Computed values

LDA gives an atomically thin sheet of monoclinic CrTe2I (C2/m) (thickness 1 layer) a largest atomic spin magnetic moment of 3.490 μB. r²SCAN gives hexagonal intermetallic V2FePt6 (P-62m) (remark: not the ground state) a calculated E_gap of 0.00 eV. EV93 predicts that rhombohedral intermetallic Sc4Pt2Ag (0001) (R-3m) (film thickness 7.4 Å) has a vacuum work function of 2.36 eV. PET-OMat-S (machine-learned potential) gives neutral Al_Yb in trigonal ytterbium aluminum germanide YbAl2Ge2 (P-3m1) (relative to the pure elements, supercell of 30 atoms) (remark: doubtful: it relaxed to a cell whose proportions differ from the given one's by over 8%) a ΔEf of 2.26 eV. r²SCAN gives a neutral Cu vacancy (next to 3 Ag and 9 Cu) in Ag3Cu2Al3 (P3m1) (32-atom cell, from the pure elements) a ΔEf of 0.74 eV. r2SCAN+SOC gives monoclinic Pt3Ge2Si2 (001) (C2/m) (film thickness 10.0 Å) a vacuum work function of 4.65 eV. GGA-PBEsol predicts that neutral V_Sr (4-fold site) in trigonal intermetallic Sr6ZnBi2 (P31m) (27-atom supercell) (remark: doubtful: the average over energy may be far from the value at the Fermi level itself, and can even change the other way) has a density of electronic states g(E) within roughly 0.4 eV on either side of the Fermi level of 0.532 states/eV per atom. GGA-PBEsol gives Cs3RbBi4H4 (P1) a ΔH_mix relative to CsBiH (C2/m) and RbBiH (C2/m) of 0.614 meV atom⁻¹. SevenNet-0 (machine-learned potential) predicts that hexagonal copper germanide Cu3Ge (P6_3/mmc) has a volume of 12.8 Å³/atom. HSE06 gives Sr_K (next to 4 K, 3 Mg and 4 Sn) in hexagonal ordered K2Mg0.5Cd0.5Sn (P-6m2) (substitution level 1/16) (remark: doubtful) a substitutional energy of -0.24 eV. GGA-PBEsol gives Se substituting for P in In3N2P (Cc) (1 in 6) a substitutional energy of -0.35 eV. BEEF-vdW gives Co_Fe (next to 8 Fe) in cubic intermetallic Fe3Al (Fm-3m) (substitution level 1/24) a density of electronic states g(E) within roughly 0.4 eV on either side of the Fermi level of 0.952 states/eV per atom, a near-EF spin polarization of -48.12 %, a total spin magnetic moment of the cell of 49 μB and a largest atomic spin magnetic moment of 2.425 μB. GGA-PBEsol gives a neutral Pt-on-Nb antisite in Nb2Pt9Au (P4/mmm) (24-atom cell) a density of electronic states g(E) within roughly 0.4 eV on either side of the Fermi level of 0.856 states/eV per atom. HSE06 predicts that the (11-20) surface of RhPt2Ga2 (P-3m1) (8.2 Å film) has a density of electronic states g(E) within roughly 0.2 eV on either side of the Fermi level of 0.268 states/eV per atom. GGA-PBEsol predicts that neutral V_Cd in rhombohedral ordered Cd0.25Zn0.75S0.5Se0.5 (R3m) (32-atom supercell) has a calculated largest energy gap near the Fermi level of 1.375 eV and a calculated ε(lowest unoccupied) − ε(highest occupied) of 0.000 eV. HSE06 gives the (001) surface of ZrTiO4 (C2/m) (14.4 Å film) an electron affinity χ of 3.10 eV. optPBE-vdW predicts that C_N (next to 4 Sc and 2 Y) in orthorhombic yttrium scandium nitride YSc2N3 (Pmmn) (x_C = 8.33%) has a calculated ε(lowest unoccupied) − ε(highest occupied) of 0.000 eV. r²SCAN gives a neutral Mg-on-La antisite in Mg4LaCu (P-62m) (54-atom cell, from the pure elements) a ΔEf of 1.27 eV. PET-OMAD-S (machine-learned potential) predicts that the (10-10) surface of BaZrO3 (R-3c) (3.4 Å film) has a surface energy per unit area of 0.96 J/m2. TASK predicts that sphalerite ZnTe has a calculated largest energy gap near the Fermi level of 2.592 eV and a calculated ε(lowest unoccupied) − ε(highest occupied) of 2.592 eV. Measurements on it find a band gap of 2.26 eV (298 K). vdW-DF3-opt1 predicts that monoclinic titanium iridium silicide Ti2IrSi2 (C2/m) has a density of electronic states g(E) within roughly 0.4 eV on either side of the Fermi level of 0.643 states/eV per atom. GGA-PBEsol predicts that Fe substituting for Co (next to 2 Ag, 8 Co and 2 Cu) in Co6AgCu (C2/m) (1 in 24) has a cell parameter a of 7.975 Å, a lattice parameter b of 3.556 Å, a lattice constant c of 7.159 Å, an average nearest-neighbor distance at the 12-coordinate dopant site of 2.531 Å and a change in cell volume per atom of 0.204 %. r2SCAN+SOC predicts that rhombohedral zirconium tungsten vanadium carbide Zr2WVC4 (11-20) (R3m) (film thickness 7.9 Å) (remark: doubtful: it includes the strain energy of another functional's geometry) has a surface energy per unit area of 2.80 J/m2. BEEF-vdW gives neutral V_Ge in hexagonal Ta5BGe3 (P6_3/mcm) (36-atom supercell) a density of electronic states g(E) within roughly 0.4 eV on either side of the Fermi level of 0.423 states/eV per atom. r²SCAN gives a (110) surface slab of intermetallic Cu4Al (approximately 12 Å thick, {210} in cubic notation, with iridium replacing the outermost copper) a vacuum work function of 4.69 eV. HSE06 gives a neutral N vacancy (site 4 of 4) in Ga5AlN6 (Pmm2) (48-atom cell, from the pure elements) (remark: doubtful: it includes the strain energy of another functional's geometry) a ΔEf of 4.33 eV. r2SCAN+D3(BJ) predicts that trigonal platinum palladium telluride Pt2PdTe6 (P-31m) has a volume of 24.7 Å³/atom. LDA predicts that I_Se (6-fold site) in rhombohedral Sb2Se2Te (R3m) (substitution level 1/14) (remark: doubtful: it includes the strain energy of another functional's geometry) has a substitutional energy of 0.43 eV. HSE06 predicts that Pb_In in trigonal In2Ga4As3Sb3 (P31m) (substitution level 1/6) (remark: doubtful) has a total spin magnetic moment of the cell of 0.500 μB and a largest atomic spin magnetic moment of 0.057 μB. vdW-DF2 gives monoclinic Ag2Te2S (010) (C2/m) (film thickness 8.5 Å) a density of electronic states g(E) within roughly 0.2 eV on either side of the Fermi level of 0.374 states/eV per atom. HSE06 gives monoclinic intermetallic Ti8V4PdAu3 (Cm) (remark: doubtful: it includes the strain energy of another functional's geometry) a ΔH_mix relative to Ti2VAu (Ama2) and Ti2VPd (Ama2) of -3.476 meV atom⁻¹. r²SCAN predicts that tetragonal intermetallic ReW2Ni12 (I4/m) has a heat of formation of -0.05 eV per atom.